Calculated properties

RbRh(SO₄)₂ in C2/m by HSE06 hybrid DFT => theoretical E_gap 3.44 eV